RuCo₂PtAl₄ intermetallic [R-3m], neutral Al-on-Pt antisite (AlPt), 32-atom supercell; r²SCAN+rVV10; density of states within about 0.4 eV of the Fermi energy 0.370 states/eV per atom